Calculated properties

Q: What does PBE+D3(BJ) give for the (001) surface of diamond-cubic Ge [Fd-3m] (15.6 Å film, hydrogen-capped)?
A: The ionization energy is 4.48 eV.

Task: estimate the r2SCAN+D3(BJ) result for Mg2Bi3SbO12 [Cmm2].
Answer: mean electron mass 0.21 m_e

Q: What does WC give for the (100) surface of LaRh2As2 [P4/nmm] (4.3 Å film)?
A: The work function is 3.94 eV.

Q: What does PBE give for RuOs3 [Imm2]?
A: The density of states within about 0.4 eV of the Fermi level is 0.678 states/eV per atom, the Drude plasma energy (mean over directions) is 7.949 eV, the resistivity times mean free path, ρλ (mean over directions) is 5.737 10⁻¹⁶ Ω m² and the energy of mixing from Os and Ru in the P63/mmc structure is -6.933 meV/atom.

Task: estimate the PBE result for a sheet of tantalum disulfide (TaS2).
Answer: lattice constant a 3.379 Å and height between the outermost atoms 3.064 Å

Q: What does PBEsol give for magnesium chromite (MgCr2O4) [Fd-3m] (remark: not the ground state)?
A: The lattice constant a is 8.330 Å, the density is 4.420 g/cm³, the mean distance to the nearest neighbour is 1.979 Å and the mean distance from Mg to its 4 nearest neighbours is 1.975 Å.
As measured, MgCr2O4 (Fd-3m) has a = 8.333 Å (picrochromite, spinel, 299 K, X-ray diffraction) and a density of 4.429 g/cm³ (spinel).

Task: estimate the PBE result for a (10-10) slab of TiMoN2 [P-3m1] (9.7 Å film) (remark: doubtful: it includes the strain energy of another functional's geometry).
Answer: surface energy 1.92 J/m2

Q: What does r2SCAN give for a (001) film of germanium dioxide (GeO2) (about 9 Å thick, with Se for the outermost O)?
A: The electron affinity is 5.07 eV.

Q: What does PET-OMat-S+D3(BJ) (machine-learned potential) give for a sheet of In2SeS [R3m] (3 layers)?
A: The cleavage energy is 0.31 J/m2.

Q: What does MACE-MPA-0 (machine-learned potential) give for a (010) slab of β-TaNO [P2_1/c] (7.5 Å film)?
A: The surface energy is 2.56 J/m2.

Q: What does PBE give for a (110) slab of CsCl-type ruthenium aluminide (6.3 Å film) (remark: doubtful: it includes the strain energy of another functional's geometry)?
A: The surface energy is 2.22 J/m2.

Q: What does PBE give for a neutral missing N atom in TaNbCN [R3m] (28-atom cell)?
A: The density of states within about 0.4 eV of the Fermi level is 0.329 states/eV per atom.

Q: What does PBEsol give for Cl on the P site in molybdenum phosphide (MoP) [P3m1] (1 in 18)?
A: The substitution energy is 2.89 eV.

Q: What does PBEsol give for a (100) slab of LaScSb [I4/mmm] (4.5 Å film)?
A: The mean distance to the nearest neighbour is 3.023 Å, the distance between the film's outermost nuclei is 2.455 Å and the shortest distance between two atoms is 2.929 Å.

Q: What does HSE06@PBE give for a (110) slab of Pb5S4Te [I4/m] (13.4 Å film)?
A: The ionization energy is 4.56 eV.

Task: estimate the PET-OMat-S (machine-learned potential) result for PdAu4 [C2/m].
Answer: energy of formation -0.08 eV/atom

Task: estimate the PBE+D3 result for the (110) surface of rock-salt ZnO [Fm-3m] (13.8 Å film) (remark: doubtful: it includes the strain energy of another functional's geometry).
Answer: surface energy 1.81 J/m2

Q: What does LDA give for a (010) slab of chromium tetraboride (CrB4) [Pnnm] (8.2 Å film)?
A: The theoretical band gap is 0.00 eV.

Task: estimate the PBE+U result for HfTi3O8 [Amm2].
Answer: hole mass (harmonic mean over directions) 1.544 m_e

Task: estimate the PBE result for the (0001) surface of akimotoite (MgSiO3) [R-3] (4.6 Å film).
Answer: mean distance to the nearest neighbour 1.821 Å, distance between the film's outermost nuclei 3.086 Å and shortest distance between two atoms 1.802 Å

Task: estimate the LDA result for Sn3CGe2 [P3m1] (remark: doubtful).
Answer: density of states within about 0.2 eV of the Fermi level 0.105 states/eV per atom

Task: estimate the SevenNet-0 (machine-learned potential) result for Hg on the In site (site 2 of 2) in Sc2In2AlGaN6 [Pmm2] (1 in 4).
Answer: substitution energy 2.06 eV

Task: estimate the PBEsol result for KNa5Sb2O8 [P2].
Answer: volume 13.0 Å³/atom

Q: What does PBEsol give for Ga on the Sn site (8-fold site) in Ba5Sn3 [Fmmm] (1 in 12)?
A: The lattice constant a is 12.49 Å, the lattice constant b is 12.50 Å, the lattice constant c is 16.99 Å, the mean distance from the doped site to its 8 nearest neighbours is 3.619 Å and the change in volume per atom is -0.339 %.

Q: What does r2SCAN+D3(BJ) give for BaSnF4 [P4/nmm]?
A: The theoretical widest gap near the Fermi level is 3.820 eV and the theoretical gap between filled and empty levels is 3.820 eV.

Task: estimate the PBEsol result for Ga substituting for Co in CoNiSi4 [R-3m] (1 in 4).
Answer: substitution energy 3.92 eV

Q: What does PBEsol give for N on the O site (site 6 of 6) in MgCdZn4O6 [P3m1] (16.7% N)?
A: The lattice constant a is 3.248 Å, the lattice constant c is 16.41 Å, the mean distance from the doped site to its 4 nearest neighbours is 2.000 Å and the change in volume per atom is -0.091 %.

Task: estimate the PBEsol result for hafnium germanate (HfGeO4) [Cmmm].
Answer: lattice constant a 6.535 Å, lattice constant b 6.652 Å, lattice constant c 3.050 Å, density 7.894 g/cm³, mean distance to the nearest neighbour 1.942 Å and mean distance from Ge to its 6 nearest neighbours 1.937 Å

Q: What does PBE+D3 give for a (11-20) slab of AlB2P3 [P3m1] (8.5 Å film)?
A: The electron affinity is 4.70 eV.

Task: estimate the PET-MAD-S 1.6+D3(BJ) (machine-learned potential) result for BaSr7Zn4S12 [Pm].
Answer: shear modulus (Hill average) 31.89 GPa, Young's modulus (Hill average) 79.79 GPa, highest zone-centre vibration of the computed cell 340.2 cm⁻¹, energy of mixing from Sr2ZnS3 and Ba2ZnS3 in the Pnma structure 0.676 meV/atom, Poisson's ratio (Hill average) 0.251 and longitudinal speed of sound in a polycrystal 4.837 km/s

Task: estimate the MACE-MPA-0 (machine-learned potential) result for a (100) slab of WGeSi [I4mm] (4.9 Å film).
Answer: surface energy 2.00 J/m2

Task: estimate the r2SCAN result for a neutral missing Bi atom in sodium bismuth titanate (NaBiTi2O6) [R3] (40-atom cell).
Answer: net spin moment of the cell 1 μB and largest spin moment on one atom 0.198 μB